Calculated properties

* BaAc2Mn2O7 (I4/mmm): r2SCAN+U real part of the dielectric function at 633 nm 1.3, imaginary dielectric function ε2(633 nm) 2.0
* cobalt(III) phosphate (Pca21, No. 29): r2SCAN+U volume per atom 15.2 Å³ per atom